Calculated properties

formula  case  functional  remark  result
rutile TiO2 codoped with 4 Zn_Ti and 8 Ta_Ti per 12 f.u.  lowest-energy configuration found, zero stress, SG P42/mnm, ideal rutile axes a ≤ b, single-domain, 0 K, strain held fixed  r2SCAN+rVV10 with PBEsol's Born charges and ε∞  this method missed its lab check; its force constants are noisier than usual; undoped rutile TiO2 comes out much too soft  isotropic average of the static dielectric tensor 36.9; static κ along the a axis 38.3; b-axis static dielectric constant 38.3; static dielectric tensor component ε_cc 34.1
polar orthorhombic (Pca21) HfO2 with S on 6.25% of the anion sites  stress-free, Hf32O60S4 cell  DFT-LDA  -  average clamped static dielectric constant 24.4; long-axis (a) static dielectric constant, strain-clamped 20.8; ε_22^S (static) 24.5; static relative permittivity ε_r along the polar c-axis at constant strain 27.8
monoclinic P21/c Hf0.5Zr0.5O2 with 12.5% cation-site Tm doping and 3.12% of O sites vacant for charge compensation  stress-free, Hf14Zr14Tm4O62 SQS supercell, one configuration  HSE  -  average clamped static dielectric constant 17.7; minimum principal value of the static relative permittivity tensor at fixed strain 15.5; second-largest principal static permittivity at constant strain 18.0; highest principal static relative permittivity at constant strain 19.6
Ca-site co-substituted CaTiO3 perovskite (1 Bi + 1 Na, 8-f.u. cell)  most stable configuration found, fully relaxed, Pm symmetry, pseudocubic a ≤ b ≤ c, clamped single-domain values at 0 K  GGA-PBEsol  the same calculation in r2SCAN+rVV10 missed its lab check; the perovskite cell's tilts and polarity may come from its cation order; the cell is polar, so this may be a frozen ferroelectric's response; r2SCAN+rVV10 overestimates undoped CaTiO3's permittivity  isotropic average of the static dielectric tensor 279; static κ along the a axis 382; b-axis static dielectric constant 344; static dielectric tensor component ε_cc 111
tetragonal (P42/nmc) Hf0.5Zr0.5O2 with La on 6.25% of the cation sites and H on 3.12% of the anion sites  stress-free, one quasi-random Hf15Zr15La2O62H2 cell  r²SCAN  the same calculation in r2SCAN+rVV10 missed its lab check; the tetragonal cell is distorted, and is tetragonal only on average; linear only in small fields  average clamped static dielectric constant 54.0; minimum principal value of the static relative permittivity tensor at fixed strain 22.0; second-largest principal static permittivity at constant strain 59.3; highest principal static relative permittivity at constant strain 80.8
polar orthorhombic (Pca21) HfO2 with Si on 6.25% of the cation sites and Ti on 6.25% of the cation sites  stress-free, one quasi-random Hf28Si2Ti2O64 cell  DFT-LDA  the polar phase is strongly distorted  average clamped static dielectric constant 27.4; long-axis (a) static dielectric constant, strain-clamped 19.8; ε_22^S (static) 31.0; static relative permittivity ε_r along the polar c-axis at constant strain 31.3
oxygen-deficient, lanthanum-doped HfO2 in the polar Pca21 structure (compensating vacancies on 3.12% of O sites, dopants on 12.5% of cation sites and filling adjacent cation layers one by one along the c axis)  variable-cell relaxation to zero stress, Hf28La4O62 supercell  r²SCAN  the polar phase is strongly distorted  average clamped static dielectric constant 23.6; long-axis (a) static dielectric constant, strain-clamped 22.8; ε_22^S (static) 23.9; static relative permittivity ε_r along the polar c-axis at constant strain 24.2
Pca2₁ Hf0.5Zr0.5O2 with Ge on 6.25% and Ce on 6.25% of the cation sites  stress-free, Hf14Zr14Ge2Ce2O64 SQS supercell, one configuration  GGA-PBEsol  -  average clamped static dielectric constant 27.1; long-axis (a) static dielectric constant, strain-clamped 22.0; ε_22^S (static) 29.3; static relative permittivity ε_r along the polar c-axis at constant strain 30.0